Simulation summary

Compound & System & Method & Remark & Result \\
\hline
one H2S molecule on free-standing monolayer h-BN with a triangular 16-atom hole (ten B and six N) whose 12 rim atoms are replaced by O & the relaxed defect's two sides differ, and one is called the upper, in its physisorption well on the upper side & HSE06-D3(BJ) on r2SCAN+rVV10 geometries & - & computed electronic bandgap at the Gamma point (periodic sheet, 112 atoms) 5.40 eV \\
lone H atom on monolayer h-BN (free-standing) with an SW (5-7-7-5) defect & the relaxed defect's two sides differ, and one is called the upper, where it lands from below & r2SCAN+rVV10 & the atom heals the defect & computed electronic bandgap at the Gamma point (periodic sheet, 72 atoms) 1.45 eV \\
one Se atom on free-standing monolayer h-BN with a four-atom hole (one N and its three neighbours) & where it lands & r2SCAN+rVV10 & bonds of the sheet break open & computed electronic bandgap at the Gamma point (periodic sheet, 68 atoms) 0.68 eV \\
lone HF molecule on pristine, unsupported monolayer InSe & at the transition state for passing through & HSE06-D3(BJ) on r2SCAN+rVV10 geometries & bonds of the sheet break open; the molecule splits and forms again on the way & computed electronic bandgap at the Gamma point (periodic sheet, 64 atoms) 2.47 eV \\